[r²SCAN ΔSCF on r²SCAN+rVV10 geometries] (0001)-oriented wurtzite-phase ZnO, surface-hydroxylated to 5.6 bridging OH groups/nm², surface Zn atom (bonded to 4 O; 1.3 Å below the adsorbate-free surface's top heavy atom; one of 3 alike) beside reacted AlEt3 (split into C4H10Al (on O) and C2H5 (on Zn)), adsorbed at an areal density of 0.92/nm² (remark: its lab check passed, but had no case like this; the slab has an unscreened polarization field; other products may be lower): final-state term of ΔE_B(Zn 2p3/2) relative to the substrate peak = 0.20 eV